Calculated properties

We ran PET-OMAD-S (machine-learned potential) on a substitutional Cd impurity at the Cu site (next to 2 Co, 6 Cu and 6 Ti) in tetragonal Ti₄CoCu₃ (P4mm) (site fraction 1/12) and found that its ΔE_sub is 0.66 eV.
When In substituting for Ge in YPt2Ge (Pnma) (1 in 8) is calculated with PBEsol, the ΔE_sub is 0.92 eV.
We ran MACE-MPA-0 (machine-learned potential) on a substitutional S impurity at the O site (next to 2 Ca and 2 Sn) in orthorhombic calcium tin oxide (site fraction 1/24) and found that its ΔE_sub is 3.66 eV.
When Mg substituting for Cu in Sr2Cu2SSeF2 (P4mm) (1 in 8) is calculated with r2SCAN, the ΔE_sub is 0.36 eV.
When a substitutional Hg impurity at the Bi site (site 1 of 2) in trigonal GeBi₄Te₇ (P3̄m1) (site fraction 1/12) is calculated with LDA (remark: doubtful: it includes the strain energy of another functional's geometry), the ΔE_sub is 0.95 eV.
We ran r2SCAN+rVV10 on a substitutional N impurity at the O site (next to 1 Fe) in orthorhombic Sr₄FeSbO₈ (Cmmm) (site fraction 1/16) (remark: not the ground state; doubtful: it includes the strain energy of another functional's geometry) and found that its ΔE_sub is 4.41 eV.
We ran PET-OMat-S (machine-learned potential) on Sb substituting for Bi in Ga3Bi (P63/mmc) (1 in 6) and found that its ΔE_sub is -0.15 eV.
When O substituting for N (site 8 of 8) in YScN2 (R3m) (1 in 24) is calculated with r2SCAN+D3(BJ)-ATM (remark: doubtful: it includes the strain energy of another functional's geometry), the ΔE_sub is -3.29 eV.
When a substitutional vanadium impurity at the Ta site in tetragonal TaMoN (P4/nmm) (site fraction 1/8) is calculated with r2SCAN+SOC (remark: doubtful: it includes the strain energy of another functional's geometry), the ΔE_sub is 0.42 eV.
We ran PBEsol on a substitutional Si impurity at the Al site in rhombohedral In₂CrAlO₆ (R3) (site fraction 1/4) and found that its ΔE_sub is 2.14 eV.
When a substitutional Mg impurity at the Ti site (site 2 of 4) in tetragonal Ti₉NbZn₂ (P4/mmm) (site fraction 1/18) is calculated with HSE06 (remark: doubtful: it includes the strain energy of another functional's geometry), the ΔE_sub is 0.55 eV.
When a substitutional B impurity at the Al site (site 2 of 5) in orthorhombic ordered Ga₀.₃₇₅Al₀.₆₂₅P₀.₆₂₅Sb₀.₃₇₅ (Pmm2) (site fraction 1/10) is calculated with LDA (remark: doubtful: it includes the strain energy of another functional's geometry), the ΔE_sub is 1.56 eV.
When a substitutional Ti impurity at the Cr site in cubic HfCrRuAl (F4̄3m) (site fraction 1/8) is calculated with LDA, the ΔE_sub is -0.13 eV.
When a substitutional Zr impurity at the Y site in tetragonal YRh₂GaSi (P4/nmm) (site fraction 1/8) is calculated with rev-vdW-DF2 (remark: doubtful: it includes the strain energy of another functional's geometry), the ΔE_sub is 0.76 eV.
We ran HSE06 on a substitutional Pb impurity at the As site (5-fold site) in orthorhombic La₂Pd₄As₃Te (C222) (site fraction 1/9) and found that its ΔE_sub is 0.99 eV.
When a substitutional Sn impurity at the Ga site (5-fold site) in orthorhombic SrPtCuGa₂ (Cmme) (site fraction 1/12) is calculated with PBEsol, the ΔE_sub is -0.15 eV.
When a substitutional Pb impurity at the Tl site in cubic Rb₂NaTlF₆ (Fm3̄m) (site fraction 1/4) is calculated with MACE-MPA-0 (machine-learned potential), the ΔE_sub is -0.73 eV.
When S substituting for Se (3-fold site) in Cs2BaCd2Se4 (C2/m) (1 in 12) is calculated with r2SCAN, the ΔE_sub is 0.02 eV.
We ran HSE06 on S substituting for Se in FrAu3Se2 (P-3m1) (1 in 12) (remark: doubtful: it includes the strain energy of another functional's geometry) and found that its ΔE_sub is -0.03 eV.
When a substitutional Ga impurity at the Ge site in orthorhombic ordered AgGe₀.₅Si₀.₅Te₂ (Fmm2) (site fraction 1/4) is calculated with PBEsol, the ΔE_sub is -0.40 eV.
When Ni substituting for Pd (next to 1 In, 6 Pd and 7 Ti) in Ti2Pd3In (P-3m1) (1 in 18) is calculated with r2SCAN+rVV10, the ΔE_sub is 0.39 eV.
When a substitutional B impurity at the Be site in monoclinic BeSnPAs (Cc) (site fraction 1/8) is calculated with r2SCAN+D3(BJ)-ATM, the ΔE_sub is 1.77 eV.
We ran PET-OMat-S (machine-learned potential) on a substitutional S impurity at the Br site in tetragonal Sr₃AsClBr₂ (P4/mmm) (site fraction 1/8) and found that its ΔE_sub is 0.88 eV.
When a substitutional Ru impurity at the Nb site in rhombohedral Mg₂ScNbO₆ (R3) (site fraction 1/4) is calculated with MACE-MPA-0+D3(BJ) (machine-learned potential), the ΔE_sub is 6.64 eV.